Computed values

Crystal & Symmetry & Theory & Cell volume per atom [Å³/atom] \\
\hline
W$_{2}$MoS$_{6}$ & Cm, no. 8 & PBE+D3(BJ) & 17.3 \\